Computed values

We ran HSE06+D3(BJ) on HfZrSiGeO8 (I-4) (remark: doubtful: it includes the strain energy of another functional's geometry) and found that its energy of mixing ΔE_mix (reference states: HfZrGe₂O₈ and HfZrSi₂O₈, both in space group I4̄) is 5.105 meV atom⁻¹.